| Formula | System | Method | Total spin-up minus spin-down population of the Mg atoms [electrons] | Total spin-up minus spin-down population of the O atoms [electrons] | Total spin-up minus spin-down population of the Tc atoms [electrons] |
|---|---|---|---|---|---|
| B1 magnesium monoxide | Tc_Mg, +1 charge state, total spin 1, point group close to D4h | PBEsol on HSE06 geometries | 0.03 | 0.43 | 1.54 |